Calculated properties

Q: What does r2SCAN on HSE06 geometries give for Y on Hf's site next to interstitial H in HfO2 (Pca21) (charge -1, spin 1/2, about C1 symmetry, nucleus: O with 4 Hf at 2.12 to 2.25 Å and 1 H at 2.32 Å, 2.32 Å from the atom with the most spin) (remark: this charge is never the stable one; the electron may be partly the host's own)?
A: The nuclear quadrupole coupling constant of ¹⁷O is -1.37 MHz and the integrated spin magnetization in the atom's Voronoi volume is 0.043 electrons.